Calculated properties

compound, symmetry, functional, result
hexagonal LiWN2H3, P-6m2, HSE06 with spin-orbit coupling, spin splitting at the bottom of the conduction band with the HSE06 hybrid functional 19 meV; HSE06 band-gap energy (SOC included) 2.24 eV; HSE06 spin splitting at the valence band maximum 520 meV; E_g^dir − E_g (HSE06+SOC) 0.22 eV; valley splitting energy at the top of the valence band with the HSE06 hybrid functional 520 meV
rhombohedral HfHCl, R-3m, r²SCAN+rVV10, total magnetic moment per atom 0.00 μB per atom
spinel MgIn2S4, -, r²SCAN, total magnetic moment per atom 0.00 μB per atom
rhombohedral Ba3TeO6, R-3, r²SCAN, high-frequency dielectric constant 3.70; lowest Γ-point optical vibrational wavenumber 64 cm^-1; highest phonon frequency at Γ with the non-analytical term correction 698 cm^-1; average frequency ω_avg of the polar lattice vibrations 129 cm^-1
orthorhombic YB3O6, Pbcn, "r²SCAN, of the electrons alone, at long wavelengths", birefringence 0.047; RI 1.759
orthorhombic KLaSn2O6 (potassium lanthanum tin oxide), Pmn21, r²SCAN, mean atomic volume 13.3 Å3/atom
triclinic Li5NdB16O28, P1, r²SCAN, decomposition energy ΔE_d (compound minus competing phases) 41 meV atom⁻¹
orthorhombic Na-Sr-Ni-Ga compound NaSrNiGa, Cmcm, "r²SCAN, from the optical spectrum", Drude plasma frequency 3.47 eV
trigonal TiGe2O6, P-31m, the Bethe-Salpeter equation (on r²SCAN's bands), lowest singlet exciton binding energy from the Bethe–Salpeter equation 0.730 eV; energy of the first bright exciton relative to the lowest singlet exciton 87 meV; total oscillator strength per unit volume of the lowest-energy bright exciton 0.72 per nm³; exciton singlet–triplet splitting 119.6 meV
rhombohedral TaC (tantalum carbide), R-3m, GGA-PBEsol, "phonon-limited resistivity along the most conductive direction at 300 K 33.66 μΩ cm; resistivity anisotropy ρ_max/ρ_min 1.45; square-wire resistivity ρ (w = 8 nm, T = 300 K) 44.5 μΩ cm"
monoclinic LiAsTe2, C2/c, r²SCAN+rVV10, formation energy from the elements -0.41 eV atom⁻¹
rhombohedral BiCdI2 (bismuth cadmium iodide), R-3m, rev-vdW-DF2, ρ_calc 6.49 g/cm³; decomposition energy ΔE_d (compound minus competing phases) 31 meV atom⁻¹